Simulation summary

Calculations on the (10-10) surface of Pt6Cu2B [P-62m] (slab: large) with learned potential, on a structure that it relaxed and DFT didn't yield an E_ads(O) from an ML potential on its own relaxed geometry without DFT relaxation of 0.05 eV, an OH adsorption energy E_ads by machine-learned force field (MLFF-optimised geometry, not re-optimised with DFT) of -0.65 eV and a machine-learning force field (MLFF) ΔE_ads(O) − ΔE_ads(OH) after MLFF relaxation with no DFT refinement of 0.71 eV.
Calculations on the (1 0 0) orthorhombic CrTi2O6 surface [Cmmm] with learned potential, on a structure that it relaxed and DFT didn't yield an E_ads(O) from an ML potential on its own relaxed geometry without DFT relaxation of 3.72 eV, an E_ads(Cl) from an ML potential on its own relaxed geometry without DFT relaxation of 0.40 eV and an E_ads(O) − E_ads(Cl) from an MLIP (MLIP-relaxed structure, no DFT relaxation) of 3.32 eV.
With learned potential, on a structure that it relaxed and DFT didn't, we obtain for the (0 0 1) tetragonal MnFe3Pd4 surface [P4mm] (slab: large) an E_ads(O) from an ML potential on its own relaxed geometry without DFT relaxation of 1.49 eV.
Calculations on the (10-10) hexagonal SrIn2P2 surface [P6_3/mmc] with learned potential, on a structure that it relaxed and DFT didn't yield an E_ads(O) from an ML potential on its own relaxed geometry without DFT relaxation of 0.04 eV, an E_ads(S) from an ML potential on its own relaxed geometry without DFT relaxation of -0.90 eV and an E_ads(O) − E_ads(S) from an MLIP (MLIP-relaxed structure, no DFT relaxation) of 0.94 eV.
Calculations on the (1 0 0) cubic PdSbAs surface [P2_13] with learned potential, on a structure that it relaxed and DFT didn't yield an E_ads(O) from an ML potential on its own relaxed geometry without DFT relaxation of 1.28 eV, an OH adsorption energy E_ads by machine-learned force field (MLFF-optimised geometry, not re-optimised with DFT) of 0.31 eV and a machine-learning force field (MLFF) ΔE_ads(O) − ΔE_ads(OH) after MLFF relaxation with no DFT refinement of 0.97 eV.
With learned potential, on a structure that it relaxed and DFT didn't, we obtain for the (1 1 0) tetragonal Ta11Ru6Hg2 surface [I4/mmm] an E_ads(O) from an ML potential on its own relaxed geometry without DFT relaxation of -2.69 eV.
With learned potential, on a structure that it relaxed and DFT didn't, we obtain for the (0001) surface of Pd2CuAg [R-3m] an E_ads(O) from an ML potential on its own relaxed geometry without DFT relaxation of 1.71 eV, an OH adsorption energy E_ads by machine-learned force field (MLFF-optimised geometry, not re-optimised with DFT) of 0.86 eV and a machine-learning force field (MLFF) ΔE_ads(O) − ΔE_ads(OH) after MLFF relaxation with no DFT refinement of 0.85 eV.
With learned potential, on a structure that it relaxed and DFT didn't, we obtain for the (0 0 1) tetragonal TiTaS surface [P4/nmm] (slab: large) an E_ads(O) from an ML potential on its own relaxed geometry without DFT relaxation of 1.48 eV.
With learned potential, on a structure that it relaxed and DFT didn't, we obtain for the (0 0 1) orthorhombic Pt2GaSb surface [Pmmn] an E_ads(O) from an ML potential on its own relaxed geometry without DFT relaxation of 1.89 eV, an OH adsorption energy E_ads by machine-learned force field (MLFF-optimised geometry, not re-optimised with DFT) of 0.31 eV and a machine-learning force field (MLFF) ΔE_ads(O) − ΔE_ads(OH) after MLFF relaxation with no DFT refinement of 1.58 eV.
Calculations on the (1 1 0) tetragonal Ta2W4Mo3 surface [P4/nmm] with learned potential, on a structure that it relaxed and DFT didn't yield an E_ads(O) from an ML potential on its own relaxed geometry without DFT relaxation of -1.99 eV.
With learned potential, on a structure that it relaxed and DFT didn't, we obtain for the (102) surface of La3Bi2Ni2O4 [I4/mmm] an E_ads(O) from an ML potential on its own relaxed geometry without DFT relaxation of 0.43 eV, a CO adsorption energy E_ads by machine-learned force field (MLFF-optimised geometry, not re-optimised with DFT) of -1.14 eV and a machine-learning force field (MLFF) ΔE_ads(O) − ΔE_ads(CO) after MLFF relaxation with no DFT refinement of 1.57 eV.
With learned potential, on a structure that it relaxed and DFT didn't, we obtain for the (100) surface of GaIrO4 [Cmmm] (slab: large) an E_ads(O) from an ML potential on its own relaxed geometry without DFT relaxation of 3.70 eV.